Calculated properties

Calculations on the gas-phase electron-impact dissociative ionization e + CH2FCH=CH2 → H⁺ + CH2FCCH2 + 2e (parent molecule: 3-fluoropropene) with r2SCAN-D4//ωB97X-D3(BJ) yield a thermochemical reaction threshold ΔE(0 K) of 17.99 eV.

Calculations on NH2⁻ formation via the gas-phase ion-pair process As(NH2) + e → NH2⁻ + As⁺ + e with CCSD(T)//ωB97X-D3(BJ) (remark: not checked against measurements; a ground state's spin is unsure; an atom's spin-orbit lowering may be too small) yield a thermochemical reaction threshold ΔE(0 K) of 11.57 eV.